AlSiTe3 (space group C2/m)
functional: rev-vdW-DF2
electron effective mass: 0.41 electron masses

Pb8Se5STe2 (space group F222)
functional: DFT (PBEsol)
volume: 29.2 Å³ per atom

CuInNiSn2 (space group P3m1)
functional: r2SCAN meta-GGA
density of states within about 0.2 eV of the Fermi level: 0.396 states/eV per atom

ZrTaTi₂Si₄ (space group Pmmm)
functional: r2SCAN+rVV10
remark: doubtful: it includes the strain energy of another functional's geometry
formation energy: -0.46 eV per atom